Calculated properties

r2SCAN+D3(BJ) gives K2O4PTl [Imm2] ((001) plane strained biaxially by +0.75%) (remark: doubtful) an electron band mass of 0.98 mₑ. PBEsol gives BaFeO6Sb2 [R3] a cell volume per atom of 15.8 Å³ per atom. PBEsol gives Co2Fe5Ni [Cmm2] (uniaxial strain ∥ [100]: +1%) a distance from Fe to its farthest first-shell neighbor of 2.440 angstrom and a mean ε_trans of -0.438 %. N12 predicts that Al2Ba2Se9SnSr [P-3m1] has a cell volume per atom of 26.1 Å³ per atom. vdW-DF gives Ga2Al4N3P3 [P3m1] a cell volume per atom of 16.2 Å³ per atom. TPSS gives Ni2PdPtSi4Ti4 [Pm] an electron band mass of 1.22 mₑ. r2SCAN+D3(BJ) gives CSe2 [Cmce] an electron band mass of 1.13 mₑ. r²SCAN gives ordered Si0.125Ge0.875 [P-4m2] (uniaxial strain ∥ [001]: +3%) a mean ε_trans of -0.786 %.